crystal; symmetry; case; method; D(E) averaged from about 0.4 eV below to about 0.4 eV above EF [states/eV per atom]
RuNi2Al3; P-3m1; neutral Al vacancy (next to 5 Ni and 3 Ru), 36-atom cell; HSE06; 0.375
ZrTaNb2; No. 123; V_Zr^×, 32-atom supercell; rev-vdW-DF2; 1.358
ScRhPt2; No. 123; V_Pt^×, 32-atom supercell; vdW-DF-cx; 0.835
Y8SbTe4Se3; No. 166; Br_Te (site 1 of 2), 1 of 8 replaced; PBEsol; 0.473